RPBE predicts that Zr at the (20-21)[1-210] symmetric tilt grain boundary in hcp Ru (one solute atom per 0.72 nm²) (remark: the same calculation in r2SCAN missed its lab check) has a solute binding energy at the most stable site relative to a substitutional site in bulk Ru, negative if bound of -0.93 eV.